First-principles data

DFT-r2SCAN run on SrMg7Zn4O12 (space group P3m1, no. 156), (01-12) face finished: surface energy = 1.1 J/m²
DFT-r2SCAN run on V2MnCo3Ga2 (space group Pn-3m, no. 224), (2 1 0) face finished: surface energy = 2.5 J/m²